Calculations on an O atom (neighbours In at 2.19 Å (which has 6 O), In at 2.20 Å (5 O), In at 2.25 Å (6 O)) in amorphous 10:1:1 indium-gallium-zinc oxide (melt-quench model no. 4, without defects, 1 eV smearing, energy calibration from the experimental ZnO peak position) with r2SCAN with a full core hole (remark: such values missed their lab check; a learned potential made the glass) yield an onset of the O K-edge absorption (where the cross-section reaches 0.25 Mb) of 531.06 eV, a centroid of the O K-edge absorption (over 528 to 548 eV) of 537.91 eV, a peak energy of the O K-edge absorption (1st of 2 peaks) of 532.8 eV and a peak energy of the O K-edge absorption (2nd of 2 peaks) of 536.1 eV.

Calculations on an O atom (neighbours Zn at 1.89 Å (which has 4 O), In at 2.05 Å (5 O), In at 2.07 Å (6 O)) in amorphous In-Ga-Zn oxide (In:Ga:Zn = 2:2:1) (defect-free, quenched sample 2, 1 eV broadening, energy scale calibrated to ZnO's measured peak) with r2SCAN with a full core hole (remark: such values missed their lab check; a learned potential made the glass) yield an onset of the O K-edge absorption (where the cross-section reaches 0.25 Mb) of 531.13 eV, a centroid of the O K-edge absorption (over 528 to 548 eV) of 538.57 eV, a peak energy of the O K-edge absorption (1st of 5 peaks) of 532.4 eV, a peak energy of the O K-edge absorption (2nd of 5 peaks) of 534.9 eV, a peak energy of the O K-edge absorption (3rd of 5 peaks) of 536.9 eV and a peak energy of the O K-edge absorption (4th of 5 peaks) of 538.3 eV.

Calculations on an O atom (neighbours Ga at 1.90 Å (which has 5 O), In at 2.09 Å (6 O), In at 2.14 Å (6 O)) in amorphous 5:1:3 indium-gallium-zinc oxide (melt-quench model no. 3, without defects, 1 eV smearing, energy calibration from the experimental ZnO peak position) with LAK with a full core hole on r2SCAN geometries (remark: such values missed their lab check; a learned potential made the glass) yield an onset of the O K-edge absorption (where the cross-section reaches 0.25 Mb) of 531.88 eV, a centroid of the O K-edge absorption (over 528 to 548 eV) of 538.50 eV, a peak energy of the O K-edge absorption (1st of 2 peaks) of 534.9 eV and a peak energy of the O K-edge absorption (2nd of 2 peaks) of 540.0 eV.

With LAK with a full core hole on r2SCAN geometries, we obtain for an O atom (neighbours Ga at 1.87 Å (which has 4 O), Zn at 1.90 Å (4 O), Zn at 1.91 Å (4 O)) in low-density a-InGaZnO4 model with ρ = 5.24 g·cm⁻³ (melt-quench model no. 4, without defects, 1 eV smearing, energy calibration from the experimental ZnO peak position) (remark: such values missed their lab check; a learned potential made the glass) an onset of the O K-edge absorption (where the cross-section reaches 0.25 Mb) of 531.98 eV, a centroid of the O K-edge absorption (over 528 to 548 eV) of 538.56 eV, a peak energy of the O K-edge absorption (1st of 4 peaks) of 534.8 eV, a peak energy of the O K-edge absorption (2nd of 4 peaks) of 536.6 eV, a peak energy of the O K-edge absorption (3rd of 4 peaks) of 541.3 eV and a peak energy of the O K-edge absorption (4th of 4 peaks) of 547.1 eV.

Calculations on the mean spectrum of 8 random O atoms in amorphous 1:2:1 indium-gallium-zinc oxide (melt-quench model no. 3, without defects, 1 eV smearing, energy calibration from the experimental ZnO peak position) with LAK with a full core hole on r2SCAN geometries (remark: such values missed their lab check; a learned potential made the glass) yield an onset of the O K-edge absorption (where the cross-section reaches 0.25 Mb) of 532.18 eV, a centroid of the O K-edge absorption (over 528 to 548 eV) of 538.67 eV, a peak energy of the O K-edge absorption (1st of 2 peaks) of 534.3 eV and a peak energy of the O K-edge absorption (2nd of 2 peaks) of 538.0 eV.

Calculations on an O atom (neighbours In at 2.08 Å (which has 5 O), Ga at 2.09 Å (5 O), In at 2.12 Å (5 O), Zn at 2.14 Å (5 O)) in amorphous 5:1:6 indium-gallium-zinc oxide (melt-quench model no. 4, without defects, 1 eV smearing, energy calibration from the experimental ZnO peak position) with r2SCAN with half a core hole (remark: such values missed their lab check; a learned potential made the glass) yield an onset of the O K-edge absorption (where the cross-section reaches 0.25 Mb) of 531.97 eV, a centroid of the O K-edge absorption (over 528 to 548 eV) of 538.63 eV, a peak energy of the O K-edge absorption (1st of 3 peaks) of 535.4 eV, a peak energy of the O K-edge absorption (2nd of 3 peaks) of 539.7 eV and a peak energy of the O K-edge absorption (3rd of 3 peaks) of 544.1 eV.

With LAK with a full core hole on r2SCAN geometries, we obtain for an O atom (neighbours Ga at 1.84 Å (which has 4 O), Zn at 1.87 Å (4 O), In at 2.09 Å (6 O)) in amorphous 4:2:3 indium-gallium-zinc oxide (melt-quench model no. 2, without defects, 1 eV smearing, energy calibration from the experimental ZnO peak position) (remark: such values missed their lab check; a learned potential made the glass) an onset of the O K-edge absorption (where the cross-section reaches 0.25 Mb) of 532.18 eV, a centroid of the O K-edge absorption (over 528 to 548 eV) of 538.58 eV, a peak energy of the O K-edge absorption (1st of 3 peaks) of 534.3 eV, a peak energy of the O K-edge absorption (2nd of 3 peaks) of 535.8 eV and a peak energy of the O K-edge absorption (3rd of 3 peaks) of 537.8 eV.

Calculations on an O atom (neighbours In at 2.12 Å (which has 5 O), In at 2.13 Å (5 O), In at 2.21 Å (5 O), In at 2.44 Å (6 O); 1.59 Å from the defect) at an O vacancy (charge +2; the missing O was bonded to 3 In; nearest metals In at 2.3 Å, In at 2.4 Å, In at 2.5 Å, In at 2.8 Å and Ga at 3.7 Å) in amorphous In-Ga mixed oxide with a molar In-to-Ga ratio of 3:1 (1 eV broadening applied, energy calibrant: measured ZnO peak) with LAK with a full core hole on r2SCAN geometries (remark: such values missed their lab check; a learned potential made the glass) yield an onset of the O K-edge absorption (where the cross-section reaches 0.25 Mb) of 531.50 eV, a centroid of the O K-edge absorption (over 528 to 548 eV) of 538.32 eV, a peak energy of the O K-edge absorption (1st of 5 peaks) of 533.3 eV, a peak energy of the O K-edge absorption (2nd of 5 peaks) of 539.5 eV, a peak energy of the O K-edge absorption (3rd of 5 peaks) of 542.4 eV and a peak energy of the O K-edge absorption (4th of 5 peaks) of 544.4 eV.